First-principles data

| formula | symmetry | functional | result |
|---|---|---|---|
| YIrGa2 | Cmcm | GGA-PBE | formation enthalpy -0.75 eV per atom |
| Li2CdSi | P2/m | r²SCAN | shear modulus G 32 GPa; elastic modulus (E) 76 GPa |